First-principles data

crystal & system & method & remark & result \\
\hline
clean Ir(111) & ordered monolayer of the thiol C2H6S (R-SH → RS* + ½ H2, R = ethyl), 5.24 molecules per nm², 1 per cell & BEEF-vdW on rev-vdW-DF2 geometries & this kind of calculation missed its lab check; such changes were mostly too negative & overlayer-induced change in work function ΔW -2.07 eV \\
clean Au(111) & ordered monolayer of the sulfonic acid C18H38O3S (R-SO3H → RSO3* + ½ H2, R = octadecyl), 3.43 molecules per nm², 1 per cell & rev-vdW-DF2 & this kind of calculation missed its lab check; such changes were mostly too negative; without the herringbone reconstruction & overlayer-induced change in work function ΔW 0.70 eV \\
hydroxylated monoclinic HfO2(001), with 7.6 bridging OH per nm² & ordered monolayer of the aminosilane C12H29NSi (O-H* + R-SiMe2(NMe2) → O-SiMe2R* + HNMe2, R = octyl), 2.53 molecules per nm², 2 per cell & optB88-vdW on rev-vdW-DF2 geometries & this kind of calculation missed its lab check; such changes were mostly too negative & work function change upon coating (vacuum level shift, no band bending) -0.36 eV \\
bare hex-La2O3(0001) & ordered monolayer of the carboxylic acid C7H6O2 (R-COOH → RCOO* + H*, R = phenyl, H* on a surface anion), 2.99 molecules per nm², 2 per cell & optB88-vdW on rev-vdW-DF2 geometries & this kind of calculation missed its lab check; such changes were mostly too negative; includes a rearrangement of the surface & work function change upon coating (vacuum level shift, no band bending) -0.98 eV \\